Simulation summary

Within DFT (PBEsol), B2 RuAl (remark: not checked against measurements) is found to have a ballistic conductance per unit area across the (001) plane of 1.28 ×10¹⁵ S/m², a ballistic conductance per unit area across the (110) plane of 1.37 ×10¹⁵ S/m², a ballistic conductance per unit area across the (111) plane of 1.39 ×10¹⁵ S/m² and an average Sharvin conductance per unit area over all plane orientations of 1.36 ×10¹⁵ S/m².